Simulation summary

α-Al2O3, chlorine–hydrogen complex (Cl_{O}–H_{i}), C1 geometry, q = 0 by r2SCAN => shortest H–Al bond length at the defect (80-site supercell, single k-point) 1.549 Å, net integrated spin magnetization 0 Bohr magnetons